Within r2SCAN+rVV10, CsHf₂GeTe₂ (space group P6₃/mmc) is found to have a ρ of 8.03 g/cm3, an energy relative to competing phases of 46 meV atom⁻¹, a cohesive energy Ec of 4.86 eV/atom and a density of states at the Fermi level of 0.23 per eV per atom.